## freestanding GaN thin film with (10$\bar{1}$0) orientation and 6 cation layers derived from the wurtzite structure (P63mc), (2×1) surface cell of 33 Å², 3 H$_{2}$O adsorbed per side
r2SCAN+rVV10 results
remark: not checked against measurements
surface relaxation of the metal-layer spacing d_1,2 compared with the bulk crystal (first layer outermost, mean of both surfaces): 0.2 %
surface relaxation of the metal-layer spacing d_2,3 compared with the bulk crystal (first layer outermost, mean of both surfaces): -0.1 %
surface relaxation of the metal-layer spacing d_3,4 compared with the bulk crystal (first layer outermost, mean of both surfaces): -0.1 %

## iridium oxide [P4$_{2}$/mnm, #136], Cu$_{Ir}$ defect, Δμ$_{i}$ ≤ 0 and vacancy E$_{f}$ ≥ 0 as the only bounds on the rich limits, no limits from other compounds
optB86b-vdW on r2SCAN geometries results
remark: not checked against measurements; a structure wasn't relaxed in its final electronic state
defect formation energy of dissolved Cu, Ir-rich chemical potentials, bulk Cu reference: 0.88 eV
defect formation energy of dissolved Cu, O-rich chemical potentials, bulk Cu reference: -1.96 eV

## HF$_{2}$⁻-induced Ge–Ge cleavage of Ge(GeH$_{3}$)$_{2}$F-GeH$_{3}$ in water (cluster model for Ge), 3 extra explicit H2O, [etchant] = 1 M, associative pathway
LC-ωPBE-D3(BJ)/SMD//B3LYP-D4 results
remark: this method missed its lab check; no saddle was found, so a constrained structure stands in for it
ΔG of TS1 for Ge-F bond formation at 25 °C with respect to the separate reactants: 46.3 kJ mol⁻¹

## 2×1 reconstruction of the clean Si(001) surface, reaction Si2H6(g) → Si2H5* + H* (dissociative adsorption) at neighbouring atoms of two dimers in one row (bare Ge and bare Ge), 2.36 nm² simulation cell
rev-vdW-DF2//r2SCAN+rVV10 results
remark: not checked against measurements
adsorption energy before reaction (negative if bound): -0.58 eV

## 0.5 ML O(3-fold hollow)/Mo(110)-(2×1), C atom (bonded to H and 2 C; one of 2 alike) of intact adsorbed (benzene)(1,3-cyclohexadiene)ruthenium, coverage 0.89 × 10¹⁴ cm⁻²
r2SCAN+rVV10 results
remark: partly dissociated, with a bond stretched by over 18%; at best metastable, as a reacted form is lower
d(C–H): 1.08 Å
shortest C–C bond length: 1.35 Å
maximum C–C bond length: 1.44 Å
height z (z = 0 at the top heavy atom of the adsorbate-free surface): 2.6 Å

## protolytic equilibrium [TiF(OH)$_{3}$(H$_{2}$O)$_{2}$] ⇌ H⁺ + [TiF(OH)$_{4}$]⁻ + H$_{2}$O in aqueous medium
r2SCAN-D4/SMD//B3LYP-D4 with no outer waters and a literature proton hydration energy results
remark: the same calculation in ωB97M-V/SMD missed its lab check; the method's mean absolute error on like measurements is 4.0 log units
acid dissociation constant (pKa) at 25 °C: 6.6

## B33 nitinol [Cmcm, #63], structure optimized with r2SCAN, axes chosen so that b > c > a
LAK + Boltzmann transport with a constant mean free path results
remark: not checked against measurements
transverse orbital magnetoresistance ratio averaged over three axes for field times mean free path of 100 T nm: 1.1 %
transverse orbital magnetoresistance ratio averaged over three axes for field times mean free path of 1000 T nm: 38 %
longitudinal orbital magnetoresistance Δρ/ρ at Bℓ = 100 T nm, averaged over three axes: 0.46 %
longitudinal orbital magnetoresistance Δρ/ρ at Bℓ = 1000 T nm, averaged over three axes: 8.1 %

## tungsten carbide [P$\bar{6}$m2, #187], freestanding [2$\bar{1}$$\bar{1}$0]-oriented nanowire, 1.09 nm in diameter,, periodic W$_{13}$C$_{13}$ cell of 26 atoms, current parallel to the wire, at 300 K
DFT-r2SCAN results
remark: not checked against measurements; magnetic here, unlike the bulk, perhaps spuriously; functionals differ widely on its moments; its moments gain little, and may vanish with more k-points; another spin state competes
ballistic quantum conductance at ΔE$_{F}$ = -0.2 eV: 5.18 G₀
ballistic quantum conductance at ΔE$_{F}$ = -0.1 eV: 6.61 G₀
ballistic quantum conductance at ΔE$_{F}$ = +0.1 eV: 8.20 G₀
ballistic quantum conductance at ΔE$_{F}$ = +0.2 eV: 8.85 G₀

## B2 AuZn, after r2SCAN structural relaxation
DFT-HSE06 results
remark: the lattice has imaginary phonons at 295 K in one or more functionals
average Fermi velocity: 17.4 ×10⁵ m/s

## bare CoSi2(111), ending in a Si-Co-Si trilayer, Sn atom (bonded to 4 N, and to Co and Si of the surface) of intact adsorbed Sn(NMe2)4, coverage 0.91 per nm²
PBEsol ΔSCF on r2SCAN+rVV10 geometries results
remark: not checked against measurements; partly dissociated, with a bond stretched by over 18%; at best metastable, as a reacted form is lower
core-level Sn 3d5/2 binding-energy shift (relative to Sn bonded to 4 N in gaseous Sn(NMe2)4, after adding the adsorbate-free surface's work function): -0.16 eV

## low-density a-InGaZnO$_{4}$ (ρ = 5.53 g/cm³), In atom (with a share of the trapped electrons; neighbours O at 2.08, 2.16, 2.38 and 2.40 Å; nearest metal Ga at 2.76 Å; 1.81 Å from the defect) at an O vacancy (charge 0; the missing O was bonded to 2 In and 2 Ga; nearest metals Ga at 1.7 Å, In at 1.8 Å, In at 2.4 Å, Ga at 2.5 Å and In at 3.3 Å)
HSE06 on r2SCAN geometries results
remark: such values missed their lab check, which had only other elements; a learned potential made the glass
¹¹⁵In nuclear quadrupole coupling constant (C_Q): -350 MHz
asymmetry parameter of the nuclear quadrupole interaction: 0.43

## indium arsenide, Cr$_{In}$ defect, μ$_{i}$ = μ$_{i}$(pure element) for every species
rev-vdW-DF2 with HSE06 band edges results
remark: not checked against measurements
defect formation energy E^f for a mid-gap Fermi level: 1.13 eV
q minimizing the formation energy E$_{f}$(q) at E$_{F}$ = E$_{g}$/2 above the VBM: 1 e